Calculated properties

amorphous In-Zn-O with In:Zn = 2:1, O atom (neighbours In at 2.17 Å (which has 5 O), In at 2.18 Å (4 O), In at 2.26 Å (6 O), In at 2.30 Å (6 O); 3.77 Å from the defect) at an O vacancy (charge 0; the missing O was bonded to 2 In and 1 Zn; nearest metals In at 1.5 Å, In at 1.9 Å, Zn at 2.1 Å, Zn at 3.6 Å and In at 3.6 Å) by LAK with a full core hole on r²SCAN geometries (remark: such values missed their lab check; a learned potential made the glass; includes a lasting rearrangement of the glass) => O K-edge XANES onset shift (same atom, with defect minus without) -0.02 eV, O K-edge absorption centroid shift relative to the same atom without the defect -0.06 eV
amorphous In-Zn-O with In:Zn = 5:1, O atom (neighbours In at 2.04 Å (which has 5 O), In at 2.12 Å (5 O), In at 2.27 Å (6 O), Zn at 2.35 Å (5 O); 2.58 Å from the defect) at an O vacancy (charge +2; the missing O was bonded to 3 In and 1 Zn; nearest metals Zn at 2.1 Å, In at 2.4 Å, In at 2.5 Å, In at 2.6 Å and In at 3.1 Å) by r²SCAN with a full core hole (remark: such values missed their lab check; a learned potential made the glass) => O K-edge XANES onset shift (same atom, with defect minus without) -0.26 eV, O K-edge absorption centroid shift relative to the same atom without the defect -0.22 eV